Ba₂Sr₅Ca₅ [C2/m]
functional: DFT (r2SCAN)
average energy of a set of vacancies: 1.02 eV

alpha-ThSi2-type LaSi₂ [I4₁/amd]
functional: DFT (r2SCAN)
average energy of a set of vacancies: 0.81 eV

Ni₄ZnGa₃ [R3]
functional: DFT (r2SCAN)
average energy of a set of vacancies: 1.05 eV

MnGaAl [Amm2]
functional: DFT (r2SCAN)
average energy of a set of vacancies: 1.80 eV